formula & symmetry & method & remark & formation enthalpy [eV per atom] \\
\hline
CdZn₂Se₂Te & P3m1, No. 156 & PET-OMAD-S+D3(BJ) (machine-learned potential) & - & -0.45 \\
MnAl2Ga & P42/mnm & LDA & doubtful: it includes the strain energy of another functional's geometry & -0.22 \\
ordered In₂BiSe₀.₇₅S₀.₂₅ & C222, No. 21 & PET-OMat-S (machine-learned potential) & - & -0.19 \\
ordered V₂In₀.₅Ga₀.₅C & P-6m2, No. 187 & PET-OMat-S (machine-learned potential) & - & -0.46 \\